* tetragonal Ca2BiNbO6 [No. 87], same cell size and shape as Sr2BiNbO6: PBE hole mass (harmonic mean over directions) 0.452 m_e
* TlNaCl2 [P4/mmm]: WC hole mass (harmonic mean over directions) 0.954 m_e
* monoclinic ordered Zr0.25Ti0.75O2 [No. 8]: PBEsol hole mass (harmonic mean over directions) 2.729 m_e
* triclinic Zr7P4O8 [No. 2]: PBE (remark: doubtful) hole mass (harmonic mean over directions) 1.118 m_e
* tetragonal Rb3NbO8 [No. 121], (100) biaxial strain, ε_∥ = -1.5%, ε_⊥ = 0: revTPSS (remark: doubtful) hole mass (harmonic mean over directions) 4.163 m_e
* TiSi2O6 [C2], -3.6% uniaxial strain along [010]: GLLB-SC hole mass (harmonic mean over directions) 3.082 m_e
* orthorhombic ordered Sn0.5Si0.25Ge0.25O2 [No. 65], P = 4 GPa: r²SCAN hole mass (harmonic mean over directions) 1.381 m_e
* orthorhombic SrPbZr2O6 [No. 25]: LDA (remark: doubtful) hole mass (harmonic mean over directions) 2.177 m_e
* tetragonal lithium hexafluoromanganate(IV) [No. 136], (001) biaxial strain, ε = -0.8%: PBEsol (remark: doubtful) hole mass (harmonic mean over directions) 6.672 m_e
* Ca2HfZrO6 [P4/mmm]: PBE (remark: doubtful) hole mass (harmonic mean over directions) 1.299 m_e
* Ga7Te10 [R32], -1% biaxial strain in the (0001) plane: PBE hole mass (harmonic mean over directions) 2.007 m_e, energy relative to the unstrained cell 0.975 meV/atom, mean in-plane stress, positive in tension -0.359 GPa
* monoclinic In2GaP3 [No. 8]: PBE hole mass (harmonic mean over directions) 0.157 m_e, shear modulus (Hill average) 35.54 GPa, Young's modulus (Hill average) 89.90 GPa, Poisson's ratio (Hill average) 0.265, Vickers hardness (empirical estimate) 5.367 GPa
* rhombohedral ordered CdS0.6Se0.4 [No. 160], +0.75% [0001] uniaxial strain: PBEsol hole mass (harmonic mean over directions) 0.242 m_e, energy relative to the unstrained cell 0.233 meV/atom, uniaxial stress, positive in tension 0.486 GPa
* PbMg3S4 [R3m], at 4 GPa: PBE (remark: doubtful) hole mass (harmonic mean over directions) 1.992 m_e
* tetragonal ordered Rb0.5Li0.5H [No. 123]: r²SCAN (remark: doubtful) hole mass (harmonic mean over directions) 0.736 m_e
* rhombohedral ordered Sc0.75In0.25N [No. 166], (0001) biaxial strain, ε = -0.8%: PBE hole mass (harmonic mean over directions) 0.402 m_e, energy relative to the unstrained cell 2.279 meV/atom, mean in-plane stress, positive in tension -3.653 GPa
* SrI2 [Fm-3m], +3% biaxial strain in the (001) plane, other dimensions held: GLLB-SC hole mass (harmonic mean over directions) 0.705 m_e
* monoclinic Si3CO8 [No. 5], (001) biaxial strain, ε = +0.75%: GLLB-SC hole mass (harmonic mean over directions) 3.176 m_e
* cubic YGe2TaO6 [No. 225]: vdW-DF-C09 (remark: doubtful) hole mass (harmonic mean over directions) 1.712 m_e
* orthorhombic YScAlN3 [No. 44]: BLYP hole mass (harmonic mean over directions) 0.397 m_e
* GeSc2Te4, sheet: PBEsol hole mass (harmonic mean over directions) 0.258 m_e, mean in-plane Young's modulus of the sheet 87.70 N/m
* tetragonal ordered Ba0.5Sr0.5TiO3 [No. 123]: LDA (remark: doubtful) hole mass (harmonic mean over directions) 1.129 m_e
* cubic Pb2AlBiO6 [No. 225], P = 8 GPa: r²SCAN (remark: doubtful) hole mass (harmonic mean over directions) 0.603 m_e
* triclinic ordered Hf0.75Zr0.25Se2 [No. 2]: LDA hole mass (harmonic mean over directions) 0.277 m_e
* MgY2Te4 [P-6m2]: LDA hole mass (harmonic mean over directions) 0.680 m_e
* orthorhombic Zn7S6Se [No. 44]: mBJ hole mass (harmonic mean over directions) 0.619 m_e
* LaSi2NbO8 [I-4m2]: PBEsol (remark: doubtful) hole mass (harmonic mean over directions) 1.351 m_e
* orthorhombic cesium aluminum hydride [No. 36]: LDA hole mass (harmonic mean over directions) 0.680 m_e
* monoclinic ScB2N3 [No. 12], same cell size and shape as AlB2N3: rVV10 (remark: doubtful) hole mass (harmonic mean over directions) 1.981 m_e
* WMoTe4 [P-6m2]: WC (remark: doubtful) hole mass (harmonic mean over directions) 0.536 m_e
* monoclinic K2Bi4S7 [No. 15]: r²SCAN (remark: doubtful) hole mass (harmonic mean over directions) 1.799 m_e
* InGa2AlO6 [Cm], +1% uniaxial strain along [001]: LDA hole mass (harmonic mean over directions) 2.934 m_e